Computed values

cubic tetracyanoethylene (C6N4) in P-43m by LDA (remark: doubtful: it includes the strain energy of another functional's geometry) => ΔHf 0.1 eV/atom
rhombohedral Ir3RuS8 in R-3 by PBEsol => ΔHf -0.5 eV/atom
trigonal Nb3Mn8Zn in P3m1 by r2SCAN (remark: doubtful: it includes the strain energy of another functional's geometry) => ΔHf 0.1 eV/atom
orthorhombic VRhCoPt in Pmmm by LDA => ΔHf -0.4 eV/atom